Computed values

formula	symmetry	case	method	remark	result
hexagonal lanthanum sesquioxide	P-3m1	V_{La}-mediated In_{La} diffusion, path: the lowest for long-range travel within one plane, charge -3	HSE06	a rival form or path lies close; not checked against measurements	migration volume (positive if pressure raises the barrier) 2.6 Å³; slope of the migration barrier with tensile biaxial strain in the (001) plane 93 meV/%; slope of the migration barrier with tensile strain under uniaxial stress along [100] (minimum over orientations) -30 meV/%; slope of the migration barrier with tensile strain under uniaxial stress along [100] (maximum over orientations) 91 meV/%
cubic yttrium sesquioxide	-	V_{Y}-mediated Al_{Y} diffusion, path: the lowest for long-range travel, charge -3	r2SCAN	a rival form or path lies close; not checked against measurements	migration volume (positive if pressure raises the barrier) 6.6 Å³; slope of the migration barrier with tensile biaxial strain in the (001) plane (minimum over orientations) -145 meV/%; slope of the migration barrier with tensile biaxial strain in the (001) plane (maximum over orientations) 74 meV/%; slope of the migration barrier with tensile strain under uniaxial stress along [110] (minimum over orientations) -83 meV/%; slope of the migration barrier with tensile strain under uniaxial stress along [110] (maximum over orientations) 140 meV/%
monoclinic hafnium(IV) oxide	P2_1/c	diffusion of interstitial magnesium, path: the lowest for long-range travel within one plane, charge +2	r2SCAN	a rival form or path lies close; not checked against measurements	migration volume (positive if pressure raises the barrier) 12.1 Å³; slope of the migration barrier with tensile biaxial strain in the (001) plane -113 meV/%; slope of the migration barrier with tensile strain under uniaxial stress along [100] -68 meV/%
elemental tantalum	Im-3m	diffusion of interstitial carbon, path: the lowest for long-range travel	r2SCAN	the same calculation in PBEsol missed its lab check	migration volume (positive if pressure raises the barrier) 1.0 Å³; slope of the migration barrier with tensile biaxial strain in the (110) plane (minimum over orientations) -39 meV/%; slope of the migration barrier with tensile biaxial strain in the (110) plane (maximum over orientations) 43 meV/%; slope of the migration barrier with tensile strain under uniaxial stress along [100] (minimum over orientations) -40 meV/%; slope of the migration barrier with tensile strain under uniaxial stress along [100] (maximum over orientations) 71 meV/%
aluminium nitride	-	V_{Al}-mediated Mg_{Al} diffusion, path: the lowest for long-range travel within one plane, charge -4	r2SCAN	the pair may not be bound; a rival form or path lies close; not checked against measurements	migration volume (positive if pressure raises the barrier) -2.1 Å³; slope of the migration barrier with tensile biaxial strain in the (001) plane 85 meV/%; slope of the migration barrier with tensile strain under uniaxial stress along [100] (minimum over orientations) -40 meV/%; slope of the migration barrier with tensile strain under uniaxial stress along [100] (maximum over orientations) 131 meV/%
wurtzite GaN	P63mc	B migration by the interstitial mechanism, path: the lowest for long-range travel within one plane, charge +3	r2SCAN	a rival form or path lies close; not checked against measurements	migration volume (positive if pressure raises the barrier) 1.2 Å³; slope of the migration barrier with tensile biaxial strain in the (001) plane -60 meV/%; slope of the migration barrier with tensile strain under uniaxial stress along [100] (minimum over orientations) -61 meV/%; slope of the migration barrier with tensile strain under uniaxial stress along [100] (maximum over orientations) 29 meV/%
hcp cobalt metal	-	V_{Co}-mediated Sn_{Co} diffusion, path: the lowest for long-range travel	PBEsol	a rival form or path lies close; the same calculation in RPBE missed its lab check	migration volume (positive if pressure raises the barrier) 1.8 Å³; slope of the migration barrier with tensile biaxial strain in the (001) plane -67 meV/%; slope of the migration barrier with tensile strain under uniaxial stress along [100] (minimum over orientations) -57 meV/%; slope of the migration barrier with tensile strain under uniaxial stress along [100] (maximum over orientations) 44 meV/%
β-Ga2O3	C2/m	Si migration by the vacancy mechanism, path: the lowest for long-range travel within one plane, on Ga's site, paired with a vacancy of Ga, charge -2	HSE06	depends on the cell's size; a rival form or path lies close; not checked against measurements	migration volume (positive if pressure raises the barrier) 3.8 Å³; slope of the migration barrier with tensile biaxial strain in the (001) plane -141 meV/%; slope of the migration barrier with tensile strain under uniaxial stress along [100] 21 meV/%
rock salt titanium(IV) carbide	-	V_{C}-mediated O_{C} diffusion, path: the lowest for long-range travel	r2SCAN	a rival form or path lies close; not checked against measurements	migration volume (positive if pressure raises the barrier) 5.1 Å³; slope of the migration barrier with tensile biaxial strain in the (001) plane (minimum over orientations) -169 meV/%; slope of the migration barrier with tensile biaxial strain in the (001) plane (maximum over orientations) -102 meV/%; slope of the migration barrier with tensile strain under uniaxial stress along [100] (minimum over orientations) -72 meV/%; slope of the migration barrier with tensile strain under uniaxial stress along [100] (maximum over orientations) -18 meV/%
baddeleyite (zirconium(IV) oxide)	-	diffusion of interstitial manganese, path: the lowest for long-range travel along one line, charge +3	PBEsol	a rival form or path lies close; not checked against measurements	migration volume (positive if pressure raises the barrier) 6.3 Å³
4H-carborundum	P6_3mc	V_{Si}-mediated Sn_{Si} diffusion, path: the lowest for long-range travel within one plane, charge -2	HSE06	a rival form or path lies close; not checked against measurements	migration volume (positive if pressure raises the barrier) -1.3 Å³
germanium	-	diffusion of interstitial indium, path: the lowest for long-range travel, charge +1	r2SCAN	a rival form or path lies close; this method missed its lab check	migration volume (positive if pressure raises the barrier) 5.9 Å³; slope of the migration barrier with tensile biaxial strain in the (001) plane (minimum over orientations) -37 meV/%; slope of the migration barrier with tensile biaxial strain in the (001) plane (maximum over orientations) -30 meV/%; slope of the migration barrier with tensile strain under uniaxial stress along [110] (minimum over orientations) -54 meV/%; slope of the migration barrier with tensile strain under uniaxial stress along [110] (maximum over orientations) 18 meV/%
diamond cubic Si	Fd-3m	Ge migration by the interstitial mechanism, path: the lowest for long-range travel, charge 0	HSE06	a rival form or path lies close; the same calculation in r2SCAN missed its lab check	migration volume (positive if pressure raises the barrier) 1.8 Å³; slope of the migration barrier with tensile biaxial strain in the (001) plane (minimum over orientations) -54 meV/%; slope of the migration barrier with tensile biaxial strain in the (001) plane (maximum over orientations) 39 meV/%; slope of the migration barrier with tensile strain under uniaxial stress along [110] (minimum over orientations) -52 meV/%; slope of the migration barrier with tensile strain under uniaxial stress along [110] (maximum over orientations) 24 meV/%
α-quartz germanium(IV) oxide	-	V_{O}-mediated N_{O} diffusion, path: the lowest for long-range travel, charge -1	HSE06	a rival form or path lies close; depends on the cell's size; not checked against measurements	migration volume (positive if pressure raises the barrier) 16.1 Å³; slope of the migration barrier with tensile biaxial strain in the (001) plane -67 meV/%; slope of the migration barrier with tensile strain under uniaxial stress along [100] (minimum over orientations) -44 meV/%; slope of the migration barrier with tensile strain under uniaxial stress along [100] (maximum over orientations) -4 meV/%